PET-OMat-S (machine-learned potential) gives Cu2HgSiSTe2Se in Cm (+1.2% shear strain between [001] and [010]) (remark: without LO-TO splitting) an ω_max(Γ) of 439 cm⁻¹.